r2SCAN gives Ga4Sc5 (space group C2/m, monoclinic) a unscreened plasma energy of free electrons of 2.37 eV, a least unscreened plasma energy over polarisations of 2.10 eV, a lowest plasmon of 14.07 eV, a plasmonic quality −ε1/ε2 at 633 nm of 0.22, a sunlight absorbed by an opaque piece of 45 % and a daylight through a 10 nm film of 37 %. r2SCAN gives Zn4Au8Ba (space group I4/mmm, tetragonal) a unscreened plasma energy of free electrons of 5.38 eV, a least unscreened plasma energy over polarisations of 4.93 eV, a plasmonic quality −ε1/ε2 at 633 nm of 1.2, a sunlight absorbed by an opaque piece of 24 %, a daylight through a 10 nm film of 29 % and a width of hyperbolic range of 0.00 eV. r2SCAN predicts that BaSrPtAg (space group F-43m) has a unscreened plasma energy of free electrons of 4.28 eV, a lowest plasmon of 1.20 eV, a width of clear window above plasmon of 0.00 eV, a sunlight absorbed by an opaque piece of 51 %, a daylight through a 10 nm film of 29 % and a mean interband ε2 from 800 to 2500 nm of 4.6. r2SCAN gives Ir2RhZr3 (space group Immm, orthorhombic) a unscreened plasma energy of free electrons of 4.34 eV, a least unscreened plasma energy over polarisations of 2.65 eV, a lowest plasmon of 13.04 eV, a sunlight absorbed by an opaque piece of 44 %, a daylight through a 10 nm film of 22 % and a width of hyperbolic range of 0.00 eV. r2SCAN gives TlSm2 (space group Pmmn, orthorhombic) a unscreened plasma energy of free electrons of 1.96 eV, a least unscreened plasma energy over polarisations of 1.86 eV, a lowest plasmon of 11.70 eV, a sunlight absorbed by an opaque piece of 47 %, a daylight through a 10 nm film of 26 % and a width of hyperbolic range of 0.00 eV. r2SCAN gives SnTl2La (space group P4/mmm, tetragonal) a unscreened plasma energy of free electrons of 6.15 eV, a least unscreened plasma energy over polarisations of 5.99 eV, a lowest plasmon of 11.35 eV, a plasmonic quality −ε1/ε2 at 633 nm of 0.87, a sunlight absorbed by an opaque piece of 28 % and a daylight through a 10 nm film of 25 %. r2SCAN predicts that Pd3LaS4 (space group Pm-3n, cubic) has a unscreened plasma energy of free electrons of 2.46 eV, a lowest plasmon of 16.63 eV, a sunlight absorbed by an opaque piece of 62 %, a daylight through a 10 nm film of 37 % and a mean interband ε2 from 800 to 2500 nm of 7.4. r2SCAN predicts that Pt5Rh2Mo2 (space group C2/m, monoclinic) has a unscreened plasma energy of free electrons of 3.78 eV, a least unscreened plasma energy over polarisations of 3.39 eV, a plasmonic quality −ε1/ε2 at 633 nm of 0.27, a sunlight absorbed by an opaque piece of 28 %, a daylight through a 10 nm film of 8 % and a width of hyperbolic range of 0.00 eV. r2SCAN predicts that Mo2W (space group Cmmm, orthorhombic) has a unscreened plasma energy of free electrons of 7.36 eV, a least unscreened plasma energy over polarisations of 7.15 eV, a lowest plasmon of 15.44 eV, a sunlight absorbed by an opaque piece of 35 %, a daylight through a 10 nm film of 15 % and a width of hyperbolic range of 0.00 eV. r2SCAN+rVV10 gives InAu2BaS4 (space group I222, orthorhombic) a unscreened plasma energy of free electrons of 2.10 eV, a least unscreened plasma energy over polarisations of 1.92 eV, a lowest plasmon of 13.81 eV, a sunlight absorbed by an opaque piece of 76 %, a daylight through a 10 nm film of 79 % and a width of hyperbolic range of 0.00 eV. r2SCAN predicts that Rh2Sc3 (space group P4/mmm, tetragonal) has a unscreened plasma energy of free electrons of 3.36 eV, a least unscreened plasma energy over polarisations of 2.53 eV, a lowest plasmon of 11.57 eV, a plasmonic quality −ε1/ε2 at 633 nm of 0.30, a sunlight absorbed by an opaque piece of 43 % and a daylight through a 10 nm film of 41 %. r2SCAN gives AlNi9Ta2 (space group P4/mmm, tetragonal) a unscreened plasma energy of free electrons of 2.17 eV, a least unscreened plasma energy over polarisations of 1.57 eV, a lowest plasmon of 17.95 eV, a sunlight absorbed by an opaque piece of 39 %, a daylight through a 10 nm film of 13 % and a width of hyperbolic range of 0.00 eV.